Simulation summary

cubic yttrium oxide, Hf_Y–N_O pair, charge +1, spin 1/2, on the Y site with 6 O at a mean 2.28 Å, about C1 symmetry, nucleus: Y with 5 O at 2.24 to 2.33 Å and 1 N at 2.40 Å, 2.4 Å from the atom with the most spin
functional: DD-PBE0 on HSE06 geometries
remark: the isotropic part lacks core polarization
isotropic ⁸⁹Y hyperfine coupling a: 5.80 MHz
axial ⁸⁹Y hyperfine coupling b (A∥ = a + 2b): -0.34 MHz